Computed values

P2O5-SiO2 glass with an atomic ratio Si:P of 8:1 (model composition Si32P4O74), reaction P=O + HCl → P(Cl)-OH of one molecule with one P=O bond, at one 1.45 Å bond picked for a low transition state and for a low product, with the attacked P bonded to 4 O, and the double bond's O to 1 P, before the molecule comes; r²SCAN+rVV10 (remark: the glass is a bond-switching model); Bader charge on the attacked P atom: 3.76 e; double-bond O Bader charge: -1.44 e